We ran DFT-r2SCAN on Hf3ZrSe3Te5 (P3m1) and found that its density of states within about 0.4 eV of the Fermi level is 0.158 states/eV per atom.